r2SCAN+rVV10 run on La2Hf2O7 (amorphous), reaction La-O + H2O → La-OH + H-O of one molecule with one La-O bond, at one 2.5 Å bond picked for a low product, with the attacked La bonded to 7 O, and the leaving O to 2 Hf and 1 La at angles of 105° and 108° to the bond, at the transition state (remark: a learned potential made the glass; other bonds change too; the attacked bond doesn't fully break) finished: imaginary frequency (rest of the glass fixed) = 269 cm^-1, La(attacked)–O(leaving) distance = 2.97 Å, distance from the molecule-derived O to the attacked La site = 2.47 Å, O–H distance (O from the molecule, H the transferred atom) = 1.19 Å, internuclear distance r from the migrating H to the leaving-group O = 1.21 Å